First-principles data

We ran DFT (PBEsol) on KLi2Sb [Fm-3m] and found that its mean atomic volume is 22.6 A^3/atom.

We ran PET-MAD-S 1.6 (machine-learned potential) on Pd4Si [Cmmm] and found that its bulk modulus B_0 is 154 GPa. Measurements on Pd4Si (amorphous) find a bulk modulus of 182 GPa (298 K, derived from measured elastic constants).